Simulation summary

Experimentally, Na2ZnGe2S6 (Cc) has a band gap of 3.25 eV. QSGW gives Na2ZnGe2S6 in Cc (on the r2SCAN structure) a calculated minimum direct band gap of 4.81 eV. vdW-DF3-opt2 predicts that half-Heusler HfCoSb in F4̄3m, #216 has a calculated minimum direct band gap of 1.88 eV.